Compound & Space group & Theory & Calculated direct band gap [eV] \\
\hline
PaFr$_{2}$Cl$_{6}$ & P-3m1 & HSE06 hybrid DFT & 3.40 \\